First-principles data

compound; symmetry; theory; result
VP2H8Br6; I4/m, no. 87; r2SCAN+rVV10; "bromine 4p occupation number per atom 5.4; occupied Br 4p band centre relative to the VBM -1.75 eV"
La3Ga3Al2SnO14; P321, no. 150; r2SCAN; "tin 5p occupation number per atom 0.9; occupied Sn 5p band centre relative to the VBM -3.17 eV; oxygen 2p occupation number per atom 5.0; occupied O 2p band centre relative to the VBM -1.70 eV"
SrBi2InO6; R3, no. 146; r2SCAN; "indium 5p occupation number per atom 0.7; band center ε_5p − E_F of occupied In states -4.12 eV; oxygen 2p occupation number per atom 5.0; band center ε_2p − E_F of occupied O states -3.20 eV"
ZrAsTe; Immm, no. 71; r2SCAN; "tellurium 5s occupation number per atom 1.8; band center ε_5s − E_F of occupied Te states -11.11 eV; tellurium 5p occupation number per atom 4.3; band center ε_5p − E_F of occupied Te states -2.69 eV"
Rb2PbCuF6; I4/m, no. 87; r2SCAN+U; "copper 3d occupation number per atom 9.1; occupied Cu 3d band centre relative to the VBM -3.47 eV; fluorine 2p occupation number per atom 5.7; occupied F 2p band centre relative to the VBM -3.31 eV"
CdNpMoO6; P42nm, no. 102; r2SCAN+U; "cadmium 4d occupation number per atom 9.9; occupied Cd 4d band centre relative to the VBM -7.89 eV; neptunium 6d occupation number per atom 1.6; occupied Np 6d band centre relative to the VBM -5.14 eV; neptunium 5f occupation number per atom 3.6; occupied Np 5f band centre relative to the VBM -2.99 eV"
C22H24N2O8; P-1, no. 2; r2SCAN+rVV10; "nitrogen 2p occupation number per atom 3.5; occupied N 2p band centre relative to the VBM -4.28 eV"
Sc2GeTe4; C2/m, no. 12; r2SCAN+rVV10; "scandium 3d occupation number per atom 1.7; occupied Sc 3d band centre relative to the VBM -2.28 eV; germanium 4s occupation number per atom 1.9; occupied Ge 4s band centre relative to the VBM -7.13 eV; germanium 4p occupation number per atom 2.0; tellurium 5s occupation number per atom 1.8"
GeIrTe; P21/c, no. 14; r2SCAN; "germanium 4s occupation number per atom 1.5; occupied Ge 4s band centre relative to the VBM -8.37 eV; germanium 4p occupation number per atom 2.6; occupied Ge 4p band centre relative to the VBM -3.31 eV; iridium 5d occupation number per atom 8.1; occupied Ir 5d band centre relative to the VBM -2.92 eV"
Sc5CoPt4; P4/mmm, no. 123; r2SCAN; "scandium 3d occupation number per atom 1.8; band center ε_3d − E_F of occupied Sc states -2.81 eV; cobalt 3d occupation number per atom 7.8; band center ε_3d − E_F of occupied Co states -2.07 eV; platinum 5d occupation number per atom 9.0; band center ε_5d − E_F of occupied Pt states -3.89 eV"
LaIrSi; P4/nmm, no. 129; r2SCAN; "silicon 3p occupation number per atom 2.7; occupied Si 3p band centre relative to the VBM -3.73 eV"
C10H24CuN4O14; P-1, no. 2; r2SCAN+rVV10; "carbon 2p occupation number per atom 2.3; occupied C 2p band centre relative to the VBM -6.44 eV; oxygen 2p occupation number per atom 4.8; occupied O 2p band centre relative to the VBM -4.28 eV"
Y6MoSb2; P-62m, no. 189; r2SCAN+rVV10; "antimony 5p occupation number per atom 3.9; band center ε_5p − E_F of occupied Sb states -3.07 eV"
VNi14Ge; P4/mmm, no. 123; r2SCAN; "vanadium 3d occupation number per atom 3.9; band center ε_3d − E_F of occupied V states -2.70 eV; nickel 3d occupation number per atom 8.8; band center ε_3d − E_F of occupied Ni states -2.29 eV; germanium 4s occupation number per atom 1.5; band center ε_4s − E_F of occupied Ge states -10.30 eV"
RbNi4As3; P4/mmm, no. 123; r2SCAN; "arsenic 4p occupation number per atom 3.9; band center ε_4p − E_F of occupied As states -3.94 eV"
Mn(BF4)2; C2/m, no. 12; r2SCAN+U+rVV10; "manganese 3d occupation number per atom 5.1; occupied Mn 3d band centre relative to the VBM -1.36 eV; boron 2p occupation number per atom 0.8; occupied B 2p band centre relative to the VBM -6.03 eV; fluorine 2p occupation number per atom 5.5; occupied F 2p band centre relative to the VBM -3.78 eV"
C6H5IN2O2; P-1, no. 2; r2SCAN+rVV10; "carbon 2p occupation number per atom 2.7; occupied C 2p band centre relative to the VBM -5.26 eV; hydrogen 1s occupation number per atom 0.6; occupied H 1s band centre relative to the VBM -6.70 eV; oxygen 2p occupation number per atom 4.4; occupied O 2p band centre relative to the VBM -4.24 eV"
CoMnCrO4; Imma, no. 74; r2SCAN+U; "cobalt 3d occupation number per atom 7.1; occupied Co 3d band centre relative to the VBM -2.68 eV; manganese 3d occupation number per atom 5.2; occupied Mn 3d band centre relative to the VBM -2.30 eV; chromium 3d occupation number per atom 4.1; occupied Cr 3d band centre relative to the VBM -2.22 eV"
Dy2Pt9Ge3; C2/c, no. 15; r2SCAN; "germanium 4p occupation number per atom 2.8; band center ε_4p − E_F of occupied Ge states -5.02 eV"
K2W2O7; P21/c, no. 14; r2SCAN; "potassium 3p occupation number per atom 6.0; occupied K 3p band centre relative to the VBM -11.51 eV; tungsten 5d occupation number per atom 3.1; occupied W 5d band centre relative to the VBM -4.18 eV; oxygen 2p occupation number per atom 4.9; occupied O 2p band centre relative to the VBM -2.40 eV"
MnNi5; Amm2, no. 38; r2SCAN; "manganese 3d occupation number per atom 5.7; band center ε_3d − E_F of occupied Mn states -2.62 eV; nickel 3d occupation number per atom 8.8; band center ε_3d − E_F of occupied Ni states -2.27 eV"
C14H12CdN8S2; C2/c, no. 15; r2SCAN+rVV10; "hydrogen 1s occupation number per atom 0.7; occupied H 1s band centre relative to the VBM -6.23 eV; sulfur 3p occupation number per atom 4.4; occupied S 3p band centre relative to the VBM -1.85 eV"
V2Te2O9; Fdd2, no. 43; r2SCAN; "oxygen 2p occupation number per atom 4.8; occupied O 2p band centre relative to the VBM -2.47 eV"
K3Re2NCl10; I4/mmm, no. 139; r2SCAN+rVV10; "chlorine 3p occupation number per atom 5.4; occupied Cl 3p band centre relative to the VBM -2.46 eV"